We ran r2SCAN on a single S atom inserted into amorphous Ta4N5 (mean across supercells) (remark: not checked against measurements; a most stable site has a host atom moved to another place, and a lower one may have been missed; a site's energy may be too low, if the glass itself settled; a learned potential made the glass) and found that its zero-point correction to the solution energy at the most stable site (from triplet S2 gas) is 0.04 eV.

When the point defect H_i in rhombohedral Bi2Se3 (atoms exchanged with reservoirs of the pure elements) is calculated with HSE06 (remark: a lower state may be missing; not checked against measurements), the midgap formation energy is 0.34 eV, the stable charge state q at midgap EF is 1 e and the defect formation energy ΔHD,q (q = +1, EF = EV) is -0.08 eV.